Computed values

compound & system & theory & remark & result \\
\hline
clean (0001) surface of cobalt & Al atom (bonded to C and Cl, and to 3 Co of the surface) of intact adsorbed AlMe2Cl, surface coverage 1.19 nm⁻² & r²SCAN+rVV10 & partly dissociated, with a bond stretched by over 18%; at best metastable, as a reacted form is lower & bond length Al-C 1.94 Å; bond length Al-Cl 2.38 Å; shortest bond length Al-Co (to the surface) 2.38 Å; longest bond length Al-Co (to the surface) 2.51 Å; height above the adsorbate-free surface's top heavy atom 2.0 Å \\
Ru(0001)-(1×1)-H with H in all fcc hollows & Al atom (bonded to C and 2 Cl, and to Ru of the surface) of intact adsorbed AlMeCl2, surface coverage 0.99 nm⁻² & r²SCAN+rVV10 & - & bond length Al-C 1.94 Å; bond length Al-Cl 2.14 Å; bond length Al-Ru (to the surface) 3.00 Å; height above the adsorbate-free surface's top heavy atom 3.1 Å \\